Calculated properties

crystal  system  method  remark  result
gas-phase dissociation FeCpEt(CO) → FeCp(CO) + C2H5  -  r2SCAN-D4//ωB97X-D3(BJ)  not checked against measurements; the double hybrid and the other functionals disagree; a ground state's spin is unsure  BDE(0 K) 1.93 eV
N vacancy close to the Si₃N₄/GaN interface for the two polar orientations of GaN  4.0 Å into the amorphous Si3N4 from interface 2, the N face, (000-1), of GaN against Si3N4, at a site bonded to 3 Si  TASK  one site in one model; not converged with the cell's size; the same calculation in HSE06 missed its lab check  disproportionation energy U_eff for 2 D^q → D^(q+1) + D^(q−1), q = +2 -1.10 eV
H₂ adsorbed on the Ru(0001) surface precovered with 5.9 × 10^14 C₂H₅/cm²  1.02 nm² cell  RPBE//rev-vdW-DF2  the same calculation in rev-vdW-DF2 missed its lab check on clean surfaces; a stray imaginary mode, so a lower structure may lie near; an adsorbed state may be short-lived; it may split as it lands; it binds differently on the clean surface  change in adsorption energy relative to the clean surface (positive = weaker binding) 0.32 eV
HF + Si(OH)₂(CH₂SiH₃)₂ → SiH₃(CH₃) + SiF(OH)₂(CH₂SiH₃) (in water)  undissociated molecules at 1 mol/L in pure water, no explicit solvent  ωB97M-V/C-PCM//B3LYP-D4  checked against only a few measurements  ΔG of reaction (25 °C) -141.2 kJ mol⁻¹
polar Pca2₁ HfO₂ with cation-site Nb and anion-site N fractions of 6.25% and 3.12% respectively  stress-free, one quasi-random Hf30Nb2O62N2 cell, single domain, axis 1 the long one and 3 along the polarization as counted from fluorite  r2SCAN  not checked against measurements  elastic stiffness constant C44 96 GPa; elastic stiffness constant C55 90 GPa; elastic stiffness constant C66 132 GPa
gaseous SnCl2(AsH3)  -  PBE0-D3(BJ)  -  r(Sn-Cl) between the central atom and the ligand 2.407 Å; r(Sn-As) between the central atom and the ligand 2.941 Å; intrinsic atomic orbital partial charge on the central tin 0.65 e; Bader partial charge on the Sn centre 1.15 e
Si3N4  recoiling N atom, β-Si3N4 structure, off the threefold axes, bonded to 3 Si, 182-atom cell at 0 K, kicked along [0.1 -0.05 -0.05 1], 38° from pointing at a bonded neighbour, on a line that passes 1.1 Å from the Si atom 1.4 Å ahead, one trajectory after a recoil of 20.6 eV  RPBE on r2SCAN geometries  not checked against measurements  max. PE over trajectory frames (perfect lattice taken as zero) 16.44 eV
amorphous In-Ga-Zn-O (In:Ga:Zn = 1:3:2)  O atom (bonded to 1 In and 3 Zn; 3.32 Å from the defect) at an O vacancy holding one H (charge +1; as H on metal; the missing O was bonded to 2 In, 1 Ga and 1 Zn; nearest metals Ga at 1.7 Å, In at 2.1 Å, In at 2.6 Å, Zn at 2.6 Å and Ga at 3.7 Å)  LAK on r2SCAN geometries  such values missed their lab check; a learned potential made the glass  ¹⁷O quadrupole coupling C_Q (eQV_zz/h) -2.59 MHz
Sc-doped layered hexagonal GaN (41.7% of cation sites, layers held flat)  clamped to the wurtzite phase's (0001) plane at +3% biaxial strain, one quasi-random Ga28Sc20N48 cell  r2SCAN  not checked against measurements  lattice constant a 3.437 Å; lattice parameter c 4.620 Å
Rh(111) (clean surface)  Mo atom (in F5Mo; bonded to 5 F, and to Rh of the surface) of the adsorbed product of the step MoF6 → MoF5* + F*, coverage 1.01 per nm²  r2SCAN on r2SCAN+rVV10 geometries  the product may have lower forms  Bader atomic charge q(Mo) in the electronic ground state 2.34 e; net Bader charge of the core-ionized molybdenum atom, core-hole charge included 1.91 e; change in adsorbate Bader electron population from the ground state to the core-hole state (overestimates electron transfer) 1.24
one Cr atom on free-standing graphene with a N-substituted C monovacancy (3 N atoms replacing the rim atoms)  -  r2SCAN+rVV10  this method missed its lab check  binding energy at the most stable site, relative to the free atom (positive = bound) 3.85 eV; energy of the Cr atom at its global minimum site, bulk Cr as reference -0.11 eV; relative energy of the deepest site (zero: adatom on pristine sheet) -3.44 eV
Al(N(CH3)2) adsorbed on Al-terminated θ-CuAl2(001)  -  rev-vdW-DF2  -  d_min(Al–Cu), adsorbate Al to surface Cu 2.59 Å; minimum Al-Al bond length between adsorbate and surface 2.66 Å; d_min(N–Al), adsorbate N to surface Al 2.02 Å; Al-N bond length of the adsorbed species 2.01 Å; C-N bond length of the adsorbed species 1.48 Å